Computed values

r2SCAN gives ZrCu4Al (space group F-43m, cubic) a volumetric mass density of 7.486 g/cc, a mean nearest-neighbor separation of 2.582 angstrom, an a-axis length of 6.913 angstrom and an avg. NN distance at the Zr site (16 neighbors) of 2.898 angstrom.

PBEsol predicts that CaTl2I4 (space group C2/m, monoclinic) (at 2 GPa) has a volumetric mass density of 6.515 g/cc, a mean nearest-neighbor separation of 3.124 angstrom, a shortest Tl nearest-neighbour distance of 3.359 angstrom, a maximum first-shell Tl–neighbour separation r_max of 3.466 angstrom and a volumetric strain of -13.78 %.

r2SCAN predicts that ZrTi2CuO (space group I4/mcm, tetragonal) has a volumetric mass density of 6.234 g/cc, a mean nearest-neighbor separation of 2.222 angstrom, an a-axis length of 5.567 angstrom, a cell length c of 9.162 angstrom and an avg. NN distance at the Cu site (8 neighbors) of 2.743 angstrom.

r2SCAN predicts that Ca2MgSe3 (space group P-3m1, trigonal) has a volumetric mass density of 3.903 g/cc, a mean nearest-neighbor separation of 2.867 angstrom, an a-axis length of 4.089 angstrom, a cell length c of 10.03 angstrom and an avg. NN distance at the Se site (6 neighbors) of 2.894 angstrom.

r2SCAN predicts that Mg4PdAu3Al2 (space group C2, monoclinic) has a volumetric mass density of 7.674 g/cc, a mean nearest-neighbor separation of 2.632 angstrom, an a-axis length of 8.912 angstrom, a lattice angle β of the conventional cell of 117.8 degrees, a mean nearest-neighbour (NN) distance of palladium for a coordination number of 10 of 2.762 angstrom and a mean nearest-neighbour (NN) distance of gold for a coordination number of 10 of 2.801 angstrom.

r2SCAN gives CuZn2GaS4 (space group I-4, tetragonal) a volumetric mass density of 4.272 g/cc, a mean nearest-neighbor separation of 2.303 angstrom, an a-axis length of 5.338 angstrom, a cell length c of 10.70 angstrom and an avg. NN distance at the Zn site (4 neighbors) of 2.335 angstrom.

r2SCAN predicts that Rh3Sb (space group I4/mmm, tetragonal) has a volumetric mass density of 11.80 g/cc, a mean nearest-neighbor separation of 2.753 angstrom, an a-axis length of 4.002 angstrom, a cell length c of 7.564 angstrom and an avg. NN distance at the Rh site (12 neighbors) of 2.779 angstrom.

r2SCAN predicts that SrZn2AlSi (space group I4mm) has a volumetric mass density of 4.585 g/cc, a mean nearest-neighbor separation of 2.687 angstrom, an a-axis length of 4.289 angstrom, a cell length c of 10.77 angstrom and an avg. NN distance at the Al site (5 neighbors) of 2.578 angstrom.

r2SCAN gives CdInAlTe4 (space group I-4, tetragonal) a volumetric mass density of 5.180 g/cc, a mean nearest-neighbor separation of 2.693 angstrom, an a-axis length of 6.384 angstrom, a cell length c of 12.03 angstrom and an avg. NN distance at the Cd site (4 neighbors) of 2.846 angstrom.

r2SCAN predicts that Nb3WB4 (space group Cm, monoclinic) has a volumetric mass density of 9.461 g/cc, a mean nearest-neighbor separation of 2.127 angstrom, an a-axis length of 6.517 angstrom, a unit-cell edge length b of 6.292 angstrom, a cell length c of 4.627 angstrom and a lattice angle β of the conventional cell of 110.6 degrees.

r2SCAN predicts that BaAgAl (space group P4/nmm, tetragonal) has a volumetric mass density of 5.060 g/cc, a mean nearest-neighbor separation of 2.961 angstrom, an a-axis length of 4.752 angstrom, a cell length c of 7.911 angstrom and an avg. NN distance at the Al site (4 neighbors) of 2.694 angstrom.

PBEsol predicts that CaPd2Pt2Ag (space group Imm2, orthorhombic) has a volumetric mass density of 12.02 g/cc, a mean nearest-neighbor separation of 2.782 angstrom, an a-axis length of 5.268 angstrom, a unit-cell edge length b of 5.275 angstrom, a cell length c of 7.469 angstrom and an avg. NN distance at the Ca site (16 neighbors) of 3.127 angstrom.

PBEsol predicts that Gd2MnNi2 (space group Immm, orthorhombic) has a volumetric mass density of 9.125 g/cc, a mean nearest-neighbor separation of 2.597 angstrom, an a-axis length of 4.086 angstrom, a unit-cell edge length b of 5.148 angstrom, a cell length c of 8.423 angstrom and an avg. NN distance at the Ni site (10 neighbors) of 2.743 angstrom.

r2SCAN+D3(BJ) gives As5P3 (space group P3m1) a volumetric mass density of 4.165 g/cc, a mean nearest-neighbor separation of 2.381 angstrom, an a-axis length of 6.945 angstrom, a cell length c of 4.462 angstrom, a mean nearest-neighbour (NN) distance of phosphorus for a coordination number of 3 of 2.372 angstrom and a mean nearest-neighbour (NN) distance of arsenic for a coordination number of 3 of 2.410 angstrom.

Experiment gives PtO2 (P-3m1) a density of 10.2 g/cm³ and a = 3.1, c = 4.161 Å (α, CdI2 type, powder X-ray diffraction). HSE06+D3 predicts that α-PtO2 (space group P-3m1, trigonal) has a volumetric mass density of 10.72 g/cc, a mean nearest-neighbor separation of 2.014 angstrom, an a-axis length of 3.099 angstrom, a cell length c of 4.231 angstrom and an avg. NN distance at the Pt site (6 neighbors) of 2.014 angstrom.

r2SCAN+rVV10 gives GaSb3Se4Te2 (space group R3m, rhombohedral) a volumetric mass density of 6.098 g/cc, a mean nearest-neighbor separation of 2.805 angstrom, an a-axis length of 4.040 angstrom, a cell length c of 58.15 angstrom and an avg. NN distance at the Ga site (6 neighbors) of 2.793 angstrom.